Calculated properties

compound  space group  theory  gap slope with pressure [meV/GPa]  theoretical gap slope with log volume [eV]  theoretical least direct gap slope with log volume [eV]  hydrostatic bulk modulus [GPa]
Ca3Sc2Ge3O12 (calcium scandium germanate)  #230  DFT-r2SCAN  35.6  -4.66  -4.88  131